Simulation summary

We ran r²SCAN+D3(BJ) on an isolated sheet of ordered MoS0.5Se0.5Te [Cm] (2 layers) and found that its cleaving energy is 0.47 J m-2.
When Al2Si2S3O3 [P1] is calculated with BEEF-vdW, the hole effective mass (harmonic mean over directions) is 1.393 m_e.